Computed values

Rh-Co-Zn-Al compound RhCoZnAl (F-43m, #216), (110) facet, 8.2 Å thick film
functional: LDA
E_vac − EF: 4.80 eV

titanium iridium phosphide TiIrP (P-62m, #189), (10-10) facet, 16.1 Å thick film
functional: PBEsol
E_vac − EF: 4.07 eV

Pd-Au-Ag compound PdAu4Ag3 (I4/mmm, #139), (100) facet, 6.1 Å thick film
functional: r2SCAN+SOC
E_vac − EF: 4.82 eV

yttrium iridium silicide YIrSi (Pnma, #62), (010) facet, 4.2 Å thick film
functional: r2SCAN
E_vac − EF: 2.76 eV